Calculated properties

DFT (PBEsol) predicts that Bi2FeAlO6 (R3) has an a-axis length of 5.474 Å, a lattice parameter c of 13.55 Å, a mass density of 8.451 g/cc, a ⟨d_NN⟩ of 1.996 Å, a minimum first-shell coordination distance d_min of Fe of 1.944 Å and a first-shell Fe bond distance (max.) of 2.139 Å.